Calculated properties

With ωB97M-V/SMD//B3LYP-D4 with no outer waters, we obtain for WOF5²⁻ (aq) (octahedral structure, 2S + 1 = 2) an IAO charge on W of 2.06 e, an IAO charge per coordinated F (avg.) of -0.66 e, an IAO partial charge on the oxo oxygen of -0.78 e and a spin population ρs(W) of 0.92.
With ωB97M-V/SMD//B3LYP-D4 with no outer waters, we obtain for aqueous [WO(C2H4NO2)(OH)2(H2O)] (distorted octahedral, doublet, ligand bound by 1 amine N and 1 carboxyl O; ligand, in any protonation state: glycinate) an IAO charge on W of 1.89 e, a net IAO partial charge on the bound glycinate of -0.48 e, a mean IAO charge of the hydroxo ligands of -0.46 e, an IAO partial charge on the oxo oxygen of -0.71 e, an IAO charge on the water ligand of 0.21 e and an IAO charge on the most positive H of 0.448 e.